{"compound": "aqueous cleavage of the Si-O bond of SiF3-OB(OH)3⁻ (a cluster model of borosilicate glass) by F⁻", "system": "3 added explicit waters, c(etchant) = 1 mol/L, along the associative path", "method": "LC-ωPBE-D3(BJ)/SMD//B3LYP-D4", "remark": "this method missed its lab check; continuum solvation is poor at so high a charge", "Gibbs free energy of the reactant complex relative to the separated reactants at 25 °C [kJ mol⁻¹]": 45.6, "ΔG‡(TS1) vs. separated reactants (Si–F formation, 25 °C) [kJ mol⁻¹]": 50.7, "Gibbs free energy of the first intermediate (adduct) relative to the separated reactants at 25 °C [kJ mol⁻¹]": 5.5, "Gibbs energy at 25 °C of the second transition state, where the silicon–oxygen bond forms, referenced to infinitely separated reactants [kJ mol⁻¹]": 38.6, "ΔG of the second intermediate vs. separated reactants (adduct, 25 °C) [kJ mol⁻¹]": 18.6, "TS3 Gibbs energy vs. free reactants (2 H transfers, 25 °C) [kJ mol⁻¹]": 48.7}
{"compound": "aqueous cleavage of the Si-O bond of Si(OH)F2-OSiH3 (a cluster model of SiO2) by water (helped by NH4⁺)", "system": "3 added explicit waters, c(etchant) = 1 mol/L, along the associative path", "method": "ωB97M-V/SMD//B3LYP-D4", "remark": "this method missed its lab check", "Gibbs free energy of the reactant complex relative to the separated reactants at 25 °C [kJ mol⁻¹]": 19.0, "ΔG‡(TS1) vs. separated reactants (Si–O formation, 25 °C) [kJ mol⁻¹]": 39.5, "Gibbs free energy of the first intermediate (adduct) relative to the separated reactants at 25 °C [kJ mol⁻¹]": 28.4, "ΔG of the second intermediate vs. separated reactants (adduct, 25 °C) [kJ mol⁻¹]": 35.5, "ΔG(separated reactants → adduct IM3) at 25 °C [kJ mol⁻¹]": 50.2, "free energy of the product complex with respect to the isolated reactants at 25 °C [kJ mol⁻¹]": 28.8}
{"compound": "splitting of the Si–O linkage of SiF₃-OSi(NH₂)₃ (a molecular model of silicon oxynitride) by the HF₂⁻ anion in aqueous media", "system": "3 added explicit waters, c(etchant) = 1 mol/L, along the associative path", "method": "ωB97M-V/SMD//B3LYP-D4", "remark": "this method missed its lab check", "Gibbs free energy of the reactant complex relative to the separated reactants at 25 °C [kJ mol⁻¹]": 20.7, "Gibbs free energy of the first intermediate (adduct) relative to the separated reactants at 25 °C [kJ mol⁻¹]": -28.2, "Gibbs energy at 25 °C of the second transition state, where the silicon–fluorine bond forms, referenced to infinitely separated reactants [kJ mol⁻¹]": -2.8, "ΔG of the second intermediate vs. separated reactants (adduct, 25 °C) [kJ mol⁻¹]": -40.2, "TS3 Gibbs energy vs. free reactants (3 H transfers, 25 °C) [kJ mol⁻¹]": -11.5, "ΔG(separated reactants → adduct IM3) at 25 °C [kJ mol⁻¹]": -43.6}
{"compound": "hydrolytic cleavage of the indium–arsenic bond of the InAs model compound InCl₂(H₂O)-AsH₂ by H2O in an aqueous medium", "system": "extra explicit H2O: 3, medium: pure water, reaction: hydrolysis", "method": "ωB97M-V/SMD//B3LYP-D4", "remark": "this method missed its lab check; includes the metal's uptake of water; the metal may hold too few waters", "Gibbs free energy of the reactant complex relative to the separated reactants at 25 °C [kJ mol⁻¹]": 6.6, "Gibbs energy at 25 °C of the hydrogen-transfer transition state TS1 with respect to the infinitely separated reactants [kJ mol⁻¹]": 92.2, "Gibbs free energy of the intermediate (bond intact, no new ligand other than water on the metal) relative to the separated reactants at 25 °C [kJ mol⁻¹]": 41.7, "ΔG of TS2 vs. separated reactants (In–As cleavage, 25 °C) [kJ mol⁻¹]": 50.5, "free energy of the product complex with respect to the isolated reactants at 25 °C [kJ mol⁻¹]": 45.6}
{"compound": "aqueous cleavage of the Si-N bond of Si(NH2)2(OH)-NHSiH3 (a cluster model of silicon nitride) by water (helped by NH4⁺)", "system": "3 added explicit waters, c(etchant) = 1 mol/L, along the associative path", "method": "PBE0-D3(BJ)/SMD//B3LYP-D4", "remark": "this method missed its lab check", "Gibbs free energy of the reactant complex relative to the separated reactants at 25 °C [kJ mol⁻¹]": 11.9, "ΔG at 25 °C from the separated reactants to the first transition state (Si–O bond formation with hydrogen transfer) [kJ mol⁻¹]": 43.6, "Gibbs free energy of the first intermediate (adduct) relative to the separated reactants at 25 °C [kJ mol⁻¹]": -8.7, "ΔG of TS2 vs. separated reactants (H transfer, 25 °C) [kJ mol⁻¹]": 9.7, "ΔG of the second intermediate vs. separated reactants (adduct, 25 °C) [kJ mol⁻¹]": -2.0, "ΔG(separated reactants → adduct IM3) at 25 °C [kJ mol⁻¹]": 1.0}
{"compound": "the aqueous cleavage of the Ge-Si bond of Ge(SiH3)(OH)2-SiH3 (a cluster model of SiGe) by HF", "system": "3 further explicit waters, etchant at 1 mol/L, associative path", "method": "PBE0-D3(BJ)/SMD//B3LYP-D4", "remark": "this method missed its lab check", "Gibbs free energy of the reactant complex relative to the separated reactants at 25 °C [kJ mol⁻¹]": 10.7, "Gibbs free energy of the first intermediate (adduct) relative to the separated reactants at 25 °C [kJ mol⁻¹]": 53.8, "ΔG of TS2 vs. separated reactants (Ge–Si cleavage, 25 °C) [kJ mol⁻¹]": 145.5, "Gibbs free energy of the second intermediate (bond cleaved, new group on the central atom) relative to the separated reactants at 25 °C [kJ mol⁻¹]": 137.2, "free energy of the product complex with respect to the isolated reactants at 25 °C [kJ mol⁻¹]": -6.1}
{"compound": "the aqueous cleavage of the Al-N bond of Al(OH)2(H2O)-NHAl(OH)2(H2O) (a cluster model of AlN) by F⁻", "system": "3 further explicit waters, etchant at 1 mol/L, a path on which the metal first binds the new group", "method": "DLPNO-CCSD(T)/CBS//B3LYP-D4 plus ωB97M-V/SMD solvation", "remark": "this method missed its lab check; includes the metal's uptake of water; the metal may hold too few waters; forms with a further bridge, which can be much lower, were left out", "Gibbs free energy of the reactant complex relative to the separated reactants at 25 °C [kJ mol⁻¹]": 4.1, "ΔG_TS1 vs. isolated reactants (Al–F bond making plus 2 H transfers, T = 25 °C) [kJ mol⁻¹]": 37.0, "ΔG of the intermediate vs. separated reactants (bond intact, new ligand other than H2O on the metal, 25 °C) [kJ mol⁻¹]": -36.4, "ΔG of TS2 vs. separated reactants (Al–N cleavage, 25 °C) [kJ mol⁻¹]": 18.7, "free energy of the product complex with respect to the isolated reactants at 25 °C [kJ mol⁻¹]": -71.2}
{"compound": "aqueous cleavage of the Hf-O bond of Hf(OH)3-OSi(OH)3 (a cluster model of a silicate of Hf) by acid hydrolysis with H3O⁺", "system": "extra explicit H2O: 3, etchant: 1 mol/L, reaction type: hydrolysis", "method": "PBE0-D3(BJ)/SMD//B3LYP-D4", "remark": "this method missed its lab check; includes the metal's uptake of water; the metal may hold too few waters; forms with a further bridge, which can be much lower, were left out", "Gibbs free energy of the reactant complex relative to the separated reactants at 25 °C [kJ mol⁻¹]": -51.1, "Gibbs energy of activation Δ‡G from separated reactants (hafnium–oxygen bond cleavage, T = 25 °C) [kJ mol⁻¹]": 6.0, "free energy of the product complex with respect to the isolated reactants at 25 °C [kJ mol⁻¹]": -29.5}
{"compound": "the aqueous cleavage of the Si-N bond of Si(NH2)3-NH2 (a cluster model of silicon nitride) by water (helped by acetic acid)", "system": "3 further explicit waters, etchant at 1 mol/L, associative path", "method": "ωB97M-V/C-PCM//B3LYP-D4", "remark": "this method missed its lab check", "Gibbs free energy of the reactant complex relative to the separated reactants at 25 °C [kJ mol⁻¹]": 21.7, "ΔG‡(TS1) vs. separated reactants (Si–O formation, 25 °C) [kJ mol⁻¹]": 36.6, "Gibbs free energy of the first intermediate (adduct) relative to the separated reactants at 25 °C [kJ mol⁻¹]": 12.8, "ΔG of the second intermediate vs. separated reactants (adduct, 25 °C) [kJ mol⁻¹]": 1.2, "ΔG(separated reactants → adduct IM3) at 25 °C [kJ mol⁻¹]": -4.2, "free energy of the third activated complex (H transfer) relative to the sum of the individual reactant free energies at 25 °C [kJ mol⁻¹]": 5.1}
{"compound": "aqueous cleavage of the Si-F bond of Si(OSiH3)3-F (a cluster model of fluorinated SiO2) by water (helped by NH4⁺)", "system": "3 added explicit waters, c(etchant) = 1 mol/L, along the associative path", "method": "PBE0-D3(BJ)/SMD//B3LYP-D4", "remark": "this method missed its lab check", "Gibbs free energy of the reactant complex relative to the separated reactants at 25 °C [kJ mol⁻¹]": 35.6, "ΔG‡(TS1) vs. separated reactants (Si–O formation, 25 °C) [kJ mol⁻¹]": 60.0, "Gibbs free energy of the first intermediate (adduct) relative to the separated reactants at 25 °C [kJ mol⁻¹]": 47.6, "ΔG of the second intermediate vs. separated reactants (adduct, 25 °C) [kJ mol⁻¹]": 65.7, "Gibbs free energy of TS3 (Si-F bond cleavage) relative to the separated reactants at 25 °C [kJ mol⁻¹]": 83.7, "free energy of the product complex with respect to the isolated reactants at 25 °C [kJ mol⁻¹]": 35.9}
{"compound": "aqueous oxidation of the Si-H bond of Si(OSiH3)(SiH3)(OH)-H (a cluster model of silicon with oxygen) by peracetic acid", "system": "multistep oxidation in 1 M etchant with 3 extra explicit solvent waters", "method": "ωB97M-V/SMD//B3LYP-D4", "remark": "this method missed its lab check", "Gibbs free energy of the reactant complex relative to the separated reactants at 25 °C [kJ mol⁻¹]": 17.9, "ΔG_TS1 vs. isolated reactants (Si–O bond making plus 2 H transfers, T = 25 °C) [kJ mol⁻¹]": 62.6, "ΔG of the adduct intermediate with respect to the separate reactants at 25 °C [kJ mol⁻¹]": 61.0, "free energy of the second transition state (H–O bond forming, Si–H and O–O bonds breaking, hydrogen transfer) with respect to the isolated reactants at 25 °C [kJ mol⁻¹]": 96.3, "free energy of the product complex with respect to the isolated reactants at 25 °C [kJ mol⁻¹]": -439.0}
{"compound": "aqueous cleavage of the Si-C bond of Si(OH)3-C2H5 (a cluster model of a low-k film, as made or after a plasma) by water", "system": "3 further explicit waters, in pure water, dissociative path", "method": "DLPNO-CCSD(T)/CBS//B3LYP-D4 plus ωB97M-V/SMD solvation", "remark": "this method missed its lab check", "Gibbs free energy of the reactant complex relative to the separated reactants at 25 °C [kJ mol⁻¹]": 16.5, "Gibbs energy of the first transition state relative to the separated reactants (Si-C breaks and 3 H transfers, 25 °C) [kJ/mol]": 217.8, "ΔG(intermediate) vs. separated reactants (bond broken, site left vacant, 25 °C) [kJ mol⁻¹]": 124.5, "free energy of the product complex with respect to the isolated reactants at 25 °C [kJ mol⁻¹]": -76.5}
{"compound": "H₂PO₄⁻-mediated Si–O bond scission in the SiO₂ model cluster Si(OSiH₃)₃-OH in water", "system": "3 added explicit waters, c(etchant) = 1 mol/L, along the associative path", "method": "ωB97M-V/SMD//B3LYP-D4", "remark": "this method missed its lab check", "Gibbs free energy of the reactant complex relative to the separated reactants at 25 °C [kJ mol⁻¹]": 13.7, "ΔG‡(TS1) vs. separated reactants (Si–O formation, 25 °C) [kJ mol⁻¹]": 44.6, "ΔG of the adduct intermediate with respect to the separate reactants at 25 °C [kJ mol⁻¹]": 33.2, "ΔG(separated reactants → TS2) for Si–O bond cleavage with transfer of hydrogen at 25 °C [kJ mol⁻¹]": 52.1, "free energy of the product complex with respect to the isolated reactants at 25 °C [kJ mol⁻¹]": 11.6}
{"compound": "Si–C bond cleavage in Si(OH)₃-CH₂SiH₃ (SiC or SiCO cluster model) via acid hydrolysis with H₃O⁺ in water", "system": "1 further explicit water, etchant at 1 mol/L, dissociative path", "method": "ωB97M-V/C-PCM//B3LYP-D4", "remark": "this method missed its lab check; with so few waters the separated reactants lie too high, so the etchant seems too reactive", "Gibbs free energy of the reactant complex relative to the separated reactants at 25 °C [kJ mol⁻¹]": 16.3, "Gibbs energy at 25 °C of the hydrogen-transfer transition state TS1 with respect to the infinitely separated reactants [kJ mol⁻¹]": 143.1, "IM1 Gibbs energy minus the sum of the isolated reactant Gibbs energies (bond unbroken, T = 25 °C) [kJ mol⁻¹]": 109.7, "second-intermediate free energy ΔG measured from the separate reactants at 25 °C (bond ruptured, nothing bound in its place) [kJ mol⁻¹]": 88.0, "free energy of the product complex with respect to the isolated reactants at 25 °C [kJ mol⁻¹]": -30.5}
{"compound": "NH₂O⁻-mediated Si–Ge bond scission in the SiGe model cluster SiH₂(GeH₃)-GeH₃ in water", "system": "3 added explicit waters, c(etchant) = 1 mol/L, along the associative path", "method": "ωB97M-V/SMD//B3LYP-D4", "remark": "this method missed its lab check", "Gibbs free energy of the reactant complex relative to the separated reactants at 25 °C [kJ mol⁻¹]": 23.8, "Gibbs free energy of the first intermediate (adduct) relative to the separated reactants at 25 °C [kJ mol⁻¹]": 5.7, "ΔG of TS2 vs. separated reactants (Si–Ge cleavage, 25 °C) [kJ mol⁻¹]": 53.9, "Gibbs free energy of the second intermediate (bond cleaved, new group on the central atom) relative to the separated reactants at 25 °C [kJ mol⁻¹]": 11.3, "Gibbs energy at 25 °C of the third activated complex (formation of the Si–O bond and transfer of hydrogen) taking the separated reactants as zero [kJ mol⁻¹]": 33.2, "free energy of the product complex with respect to the isolated reactants at 25 °C [kJ mol⁻¹]": -57.6}
{"compound": "aqueous cleavage of the Si-B bond of SiH2(OH)-BH3⁻ (a cluster model of boron-doped silicon) by HF", "system": "3 additional explicit water molecules, 1 M etchant, direct pathway without adduct formation", "method": "r2SCAN-D4/SMD//B3LYP-D4", "remark": "this method missed its lab check", "Gibbs free energy of the reactant complex relative to the separated reactants at 25 °C [kJ mol⁻¹]": 14.3, "Gibbs energy at 25 °C of the hydrogen-transfer transition state TS1 with respect to the infinitely separated reactants [kJ mol⁻¹]": 64.7, "intermediate Gibbs free energy w.r.t. reactants at infinite separation (unbroken bond, 25 °C) [kJ mol⁻¹]": 14.1, "free energy of the product complex with respect to the isolated reactants at 25 °C [kJ mol⁻¹]": -90.0}
{"compound": "aqueous cleavage of the Si-Si bond of Si(OSiH3)(SiH3)2-SiH3 (a cluster model of silicon under its native oxide) by water", "system": "3 additional explicit water molecules, pure water, associative mechanism", "method": "LC-ωPBE-D3(BJ)/SMD//B3LYP-D4", "remark": "this method missed its lab check", "Gibbs free energy of the reactant complex relative to the separated reactants at 25 °C [kJ mol⁻¹]": 24.4, "ΔG_TS1 vs. isolated reactants (Si–O bond making plus 2 H transfers, T = 25 °C) [kJ mol⁻¹]": 97.2, "Gibbs free energy of the first intermediate (adduct) relative to the separated reactants at 25 °C [kJ mol⁻¹]": 97.6, "ΔG‡ of TS2 (Si–Si scission, 25 °C) measured from the separated reactants [kJ mol⁻¹]": 119.9, "Gibbs free energy of the second intermediate (bond cleaved, new group on the central atom) relative to the separated reactants at 25 °C [kJ mol⁻¹]": 115.4, "free energy of the product complex with respect to the isolated reactants at 25 °C [kJ mol⁻¹]": -59.6}
{"compound": "bond-cleaving attack of water, assisted by F⁻, on the Si–N bond of the Si3N4 cluster model Si(OH)₃-NH₂ in the aqueous phase", "system": "3 added explicit waters, c(etchant) = 1 mol/L, along the associative path", "method": "DLPNO-CCSD(T)/CBS//B3LYP-D4 plus ωB97M-V/SMD solvation", "remark": "this method missed its lab check", "Gibbs free energy of the reactant complex relative to the separated reactants at 25 °C [kJ mol⁻¹]": 15.9, "ΔG‡(TS1) vs. separated reactants (Si–O formation, 25 °C) [kJ mol⁻¹]": 60.7, "ΔG of the adduct intermediate with respect to the separate reactants at 25 °C [kJ mol⁻¹]": 56.1, "ΔG(separated reactants → TS2) for Si–N bond cleavage with transfer of hydrogen at 25 °C [kJ mol⁻¹]": 61.2, "free energy of the product complex with respect to the isolated reactants at 25 °C [kJ mol⁻¹]": -31.2}
{"compound": "HF₂⁻-mediated Si–O bond scission in the SiO₂ model cluster Si(OH)F₂-OSiH₃ in water", "system": "6 added explicit waters, c(etchant) = 1 mol/L, along the associative path", "method": "ωB97M-V/SMD//B3LYP-D4", "remark": "this method missed its lab check", "Gibbs free energy of the reactant complex relative to the separated reactants at 25 °C [kJ mol⁻¹]": 12.5, "ΔG‡(TS1) vs. separated reactants (Si–F formation, 25 °C) [kJ mol⁻¹]": 24.1, "Gibbs free energy of the first intermediate (adduct) relative to the separated reactants at 25 °C [kJ mol⁻¹]": 0.7, "ΔG_TS2 (Si-F bond forming + H transfer, T = 25 °C, relative to the free reactants) [kJ mol⁻¹]": 29.2, "ΔG of the second intermediate vs. separated reactants (adduct, 25 °C) [kJ mol⁻¹]": -1.9, "ΔG(separated reactants → adduct IM3) at 25 °C [kJ mol⁻¹]": -5.0}
{"compound": "aqueous wet-etch step in which HCl breaks the Ge-H bond of GeH(GeH₃)₂-H (a cluster model for germanium)", "system": "with 3 extra waters treated explicitly, 1 mol L⁻¹ preassembled etchant, direct pathway involving no adduct", "method": "r2SCAN-D4/SMD//B3LYP-D4", "remark": "this method missed its lab check", "Gibbs free energy of the reactant complex relative to the separated reactants at 25 °C [kJ mol⁻¹]": 30.2, "free energy barrier measured from the isolated reactants at 25 °C for forming Ge–Cl and breaking Ge–H with 2 H transfers [kJ mol⁻¹]": 108.2, "free energy of the product complex with respect to the isolated reactants at 25 °C [kJ mol⁻¹]": 5.2}
{"compound": "cleavage of the Si–H bond in the silicon cluster model SiH₂(SiH₃)–H by HF in aqueous solution", "system": "3 additional explicit water molecules, 1 M etchant, direct pathway without adduct formation", "method": "ωB97M-V/C-PCM//B3LYP-D4", "remark": "this method missed its lab check", "Gibbs free energy of the reactant complex relative to the separated reactants at 25 °C [kJ mol⁻¹]": 33.9, "free energy barrier measured from the isolated reactants at 25 °C for forming Si–F and breaking Si–H with 4 H transfers [kJ mol⁻¹]": 96.3, "free energy of the product complex with respect to the isolated reactants at 25 °C [kJ mol⁻¹]": -41.0}
{"compound": "the aqueous cleavage of the Si-Si bond of SiH2-SiH2 in the ring SiH2(SiH2)4 (a cluster model of amorphous silicon) by F⁻", "system": "3 further explicit waters, etchant at 1 mol/L, associative path", "method": "PBE0-D3(BJ)/SMD//B3LYP-D4", "remark": "this method missed its lab check", "Gibbs free energy of the reactant complex relative to the separated reactants at 25 °C [kJ mol⁻¹]": 25.1, "ΔG‡(TS1) vs. separated reactants (Si–F formation, 25 °C) [kJ mol⁻¹]": 60.1, "Gibbs free energy of the first intermediate (adduct) relative to the separated reactants at 25 °C [kJ mol⁻¹]": 55.6, "Gibbs free energy of the second intermediate (bond cleaved, new group on the central atom) relative to the separated reactants at 25 °C [kJ mol⁻¹]": 82.2, "ΔG(INT3) vs. separated reactants (bond broken, new group on the center, 25 °C) [kJ mol⁻¹]": 78.2, "G_rel of the 4th TS (H transfer, 25 °C, zero at separated reactants) [kJ mol⁻¹]": 88.3}
{"compound": "breaking of the Si-N bond by H₂F₃⁻(aq) in SiN_x modeled as the cluster Si(NH₂)₃-N(SiH₃)₂", "system": "3 added explicit waters, c(etchant) = 1 mol/L, along the associative path", "method": "ωB97M-V/SMD//B3LYP-D4", "remark": "this method missed its lab check", "Gibbs free energy of the reactant complex relative to the separated reactants at 25 °C [kJ mol⁻¹]": -4.5, "ΔG‡(TS1) vs. separated reactants (Si–F formation, 25 °C) [kJ mol⁻¹]": 19.2, "Gibbs free energy of the first intermediate (adduct) relative to the separated reactants at 25 °C [kJ mol⁻¹]": -32.6, "ΔG of the second intermediate vs. separated reactants (adduct, 25 °C) [kJ mol⁻¹]": 6.4, "Gibbs free energy of TS3 (Si-N bond cleavage) relative to the separated reactants at 25 °C [kJ mol⁻¹]": 9.0, "free energy of the product complex with respect to the isolated reactants at 25 °C [kJ mol⁻¹]": -82.0}
{"compound": "cleavage of the Ga–O bond by H₂O₂ (O–O bond retained) in water for the Ga(OH)₂(H₂O)-OGa(OH)₂(H₂O) cluster model of Ga₂O₃", "system": "pathway with the entering group first bound to the metal, at 1 M etchant with 3 more explicit waters", "method": "ωB97M-V/SMD//B3LYP-D4", "remark": "this method missed its lab check; includes the metal's uptake of water; the metal may hold too few waters; forms with a further bridge, which can be much lower, were left out", "Gibbs free energy of the reactant complex relative to the separated reactants at 25 °C [kJ mol⁻¹]": -0.2, "ΔG(INT1) at 25 °C relative to separated reactants (scissile bond intact, incoming non-water ligand coordinated to the metal) [kJ mol⁻¹]": 18.8, "ΔG of the second intermediate vs. separated reactants (bond intact, new ligand other than H2O on the metal, 25 °C) [kJ mol⁻¹]": 0.6, "Gibbs free energy of TS3 (Ga-O bond cleavage) relative to the separated reactants at 25 °C [kJ mol⁻¹]": 34.2, "free energy of the product complex with respect to the isolated reactants at 25 °C [kJ mol⁻¹]": 19.0}
{"compound": "cleavage of the Si–O bond by H₂O₂ (O–O bond retained) in water for the Si(OH)F₂-OSiH₃ cluster model of SiO₂", "system": "3 added explicit waters, c(etchant) = 1 mol/L, along the associative path", "method": "ωB97M-V/C-PCM//B3LYP-D4", "remark": "this method missed its lab check", "Gibbs free energy of the reactant complex relative to the separated reactants at 25 °C [kJ mol⁻¹]": 24.5, "ΔG at 25 °C from the separated reactants to the first transition state (Si–O bond formation with hydrogen transfer) [kJ mol⁻¹]": 51.0, "Gibbs free energy of the first intermediate (adduct) relative to the separated reactants at 25 °C [kJ mol⁻¹]": 50.0, "ΔG of TS2 vs. separated reactants (H transfer, 25 °C) [kJ mol⁻¹]": 69.8, "ΔG of the second intermediate vs. separated reactants (adduct, 25 °C) [kJ mol⁻¹]": 69.1, "Gibbs free energy of TS3 (Si-O bond cleavage) relative to the separated reactants at 25 °C [kJ mol⁻¹]": 68.1}
{"compound": "OH⁻-mediated Si–O bond scission in the SiO₂ model cluster SiF₃-OSiF₃ in water", "system": "3 added explicit waters, c(etchant) = 1 mol/L, along the associative path", "method": "ωB97M-V/C-PCM//B3LYP-D4", "remark": "this method missed its lab check", "Gibbs free energy of the reactant complex relative to the separated reactants at 25 °C [kJ mol⁻¹]": 49.9, "ΔG of the adduct intermediate with respect to the separate reactants at 25 °C [kJ mol⁻¹]": -105.1, "ΔG of TS2 vs. separated reactants (Si–O cleavage, 25 °C) [kJ mol⁻¹]": -59.3, "free energy of the product complex with respect to the isolated reactants at 25 °C [kJ mol⁻¹]": -101.8}
{"compound": "the aqueous cleavage of the W-O bond of WO2(OH)-OWO2OH (a cluster model of WO3) by OH⁻", "system": "no further explicit waters, etchant at 1 mol/L, hydrolysis", "method": "ωB97M-V/C-PCM//B3LYP-D4", "remark": "this method missed its lab check; includes the metal's uptake of water; the metal may hold too few waters; with so few waters the separated reactants lie too high, so the etchant seems too reactive; forms with a further bridge, which can be much lower, were left out", "Gibbs free energy of the reactant complex relative to the separated reactants at 25 °C [kJ mol⁻¹]": -185.9, "Gibbs energy of activation Δ‡G from separated reactants (tungsten–oxygen bond cleavage, T = 25 °C) [kJ mol⁻¹]": -181.3, "free energy of the product complex with respect to the isolated reactants at 25 °C [kJ mol⁻¹]": -162.7}
{"compound": "attack of OH⁻(aq) that breaks the Y–O bond of Y(OH)₂(H₂O)-OSi(OH)₃ (a cluster representing yttrium silicate)", "system": "extra explicit H2O: 3, etchant: 1 mol/L, reaction type: hydrolysis", "method": "ωB97M-V/SMD//B3LYP-D4", "remark": "this method missed its lab check; includes the metal's uptake of water; the metal may hold too few waters; forms with a further bridge, which can be much lower, were left out", "Gibbs free energy of the reactant complex relative to the separated reactants at 25 °C [kJ mol⁻¹]": -59.6, "Gibbs energy of activation Δ‡G from separated reactants (yttrium–oxygen bond cleavage, T = 25 °C) [kJ mol⁻¹]": -22.4, "free energy of the product complex with respect to the isolated reactants at 25 °C [kJ mol⁻¹]": -23.9}
{"compound": "aqueous-phase rupture of the Si–O linkage in SiF₃-OSiH₃, a cluster mimicking SiO₂, by OH⁻ in the presence of N(CH₃)₄⁺", "system": "associative reaction path, 1 M etchant as a preformed complex, 3 added explicit waters", "method": "LC-ωPBE-D3(BJ)/SMD//B3LYP-D4", "remark": "this method missed its lab check", "Gibbs free energy of the reactant complex relative to the separated reactants at 25 °C [kJ mol⁻¹]": 31.3, "Gibbs free energy of the first intermediate (adduct) relative to the separated reactants at 25 °C [kJ mol⁻¹]": -80.7, "Gibbs energy at 25 °C of the second transition state, where the silicon–oxygen bond forms, referenced to infinitely separated reactants [kJ mol⁻¹]": -46.3, "ΔG of the second intermediate vs. separated reactants (adduct, 25 °C) [kJ mol⁻¹]": -54.6, "TS3 Gibbs energy vs. free reactants (2 H transfers, 25 °C) [kJ mol⁻¹]": -12.7, "ΔG(separated reactants → adduct IM3) at 25 °C [kJ mol⁻¹]": -30.8}
{"compound": "splitting of the Ti–N bond of Ti(OH)₃-NHTi(OH)₃ (a molecular model of the oxidised surface of titanium nitride) on reaction with HCl in water", "system": "3 more waters included explicitly, 1 mol dm⁻³ etchant with its components already associated, metal first takes up the new ligand", "method": "r2SCAN-D4/SMD//B3LYP-D4", "remark": "this method missed its lab check; includes the metal's uptake of water; the metal may hold too few waters; forms with a further bridge, which can be much lower, were left out", "Gibbs free energy of the reactant complex relative to the separated reactants at 25 °C [kJ mol⁻¹]": -40.9, "ΔG of the intermediate vs. separated reactants (bond intact, new ligand other than H2O on the metal, 25 °C) [kJ mol⁻¹]": -38.5, "ΔG of TS2 vs. separated reactants (Ti–N cleavage, 25 °C) [kJ mol⁻¹]": -29.3, "free energy of the product complex with respect to the isolated reactants at 25 °C [kJ mol⁻¹]": -101.1}
{"compound": "the aqueous cleavage of the Si-F bond of Si(OH)3-F by water (helped by NH4⁺)", "system": "3 further explicit waters, etchant at 1 mol/L, associative path", "method": "ωB97M-V/C-PCM//B3LYP-D4", "remark": "this method missed its lab check", "Gibbs free energy of the reactant complex relative to the separated reactants at 25 °C [kJ mol⁻¹]": 16.5, "ΔG‡(TS1) vs. separated reactants (Si–O formation, 25 °C) [kJ mol⁻¹]": 45.6, "Gibbs free energy of the first intermediate (adduct) relative to the separated reactants at 25 °C [kJ mol⁻¹]": 41.5, "ΔG of the second intermediate vs. separated reactants (adduct, 25 °C) [kJ mol⁻¹]": 55.3, "G(TS3) − G(separated reactants) at 25 °C for Si–F bond breaking with 2 H transfers [kJ mol⁻¹]": 84.7, "free energy of the product complex with respect to the isolated reactants at 25 °C [kJ mol⁻¹]": 42.8}
{"compound": "aqueous cleavage of the Sn-O bond of Sn(OH)3-OSn(OH)2CH3 (a cluster model of a tin-oxo resist) by F⁻", "system": "pathway with the entering group first bound to the metal, at 1 M etchant with 3 more explicit waters", "method": "ωB97M-V/SMD//B3LYP-D4", "remark": "this method missed its lab check; includes the metal's uptake of water; the metal may hold too few waters; forms with a further bridge, which can be much lower, were left out", "Gibbs free energy of the reactant complex relative to the separated reactants at 25 °C [kJ mol⁻¹]": -21.8, "ΔG at 25 °C from the separated reactants to the first transition state (Sn–F bond formation with hydrogen transfer) [kJ mol⁻¹]": -8.4, "ΔG of the intermediate vs. separated reactants (bond intact, new ligand other than H2O on the metal, 25 °C) [kJ mol⁻¹]": -69.6, "ΔG of TS2 vs. separated reactants (Sn–O cleavage, 25 °C) [kJ mol⁻¹]": -19.1, "free energy of the product complex with respect to the isolated reactants at 25 °C [kJ mol⁻¹]": -32.5}